Task: estimate the HSE06 ΔSCF on r²SCAN+rVV10 geometries result for a surface O atom (bonded to H and Si, and to Al of the adsorbate; 0.1 Å below the adsorbate-free surface's top heavy atom) beside the adsorbed product of the step O-AlMe(OiPr)* + H → O-AlMe(OCMe2)* + H2 (earlier: AlMe2(OiPr) monomer binds at O-H and loses Me as CH4) on α-cristobalite SiO2(101) with 4.9 single silanols per nm² (coverage 0.61 per nm²) (remark: its lab check passed, but had no case like this; the product may have lower forms).
Answer: E_B(O 1s) (adsorbate-free surface E_vac = 0, calibrated to one experimental line) 540.00 eV and XPS chemical shift of O 1s from the substrate component 2.05 eV

Q: What does r²SCAN ΔSCF on r²SCAN+rVV10 geometries give for a surface O atom (bonded to 2 H and Hf; donating 2 H bonds to O; 0.1 Å above the adsorbate-free surface's top heavy atom) beside reacted acetylacetone (enol) (split into C5H7O2 (on Hf) and H (on O)) on hydroxylated monoclinic HfO2(-111) surface (2.3 terminal OH/nm², 2.3 bridging OH/nm²) (coverage 0.76 per nm²) (remark: its lab check passed, but had no case like this; other products may be lower)?
A: The E_B(O 1s) (adsorbate-free surface E_vac = 0, calibrated to one experimental line) is 538.26 eV, the XPS chemical shift of O 1s from the substrate component is 3.06 eV, the initial-state contribution to the O 1s core-level shift relative to the substrate peak is 1.36 eV and the screening component of the substrate-referenced oxygen 1s binding-energy shift is 1.70 eV.

Q: What does HSE06 ΔSCF on r²SCAN+rVV10 geometries give for a surface O atom (bonded to 3 Al; 3.8 Å below the adsorbate-free surface's top heavy atom) beside reacted InMe3 (split into C2H6In (on O) and CH3 (on Al)) on non-crystalline Al2O3 carrying 7.2 OH per nm² of surface (coverage 0.90 per nm²) (remark: its lab check passed, but had no case like this; one small patch, and a learned potential made the glass; the surface is metastable, as it has a lower form; other products may be lower)?
A: The E_B(O 1s) (adsorbate-free surface E_vac = 0, calibrated to one experimental line) is 535.74 eV and the XPS chemical shift of O 1s from the substrate component is -0.25 eV.